At the r²SCAN level, Cu₃SeBr₂ (Imm2) shows a bulk modulus of 52 GPa.

According to HSE06, as a correction to r2SCAN+rVV10, the MoB₆O₁₂ (12-32) surface (R-3) has an ionisation energy by HSE06 of 8.47 eV and an electron affinity by HSE06 at the most stable face of 4.59 eV.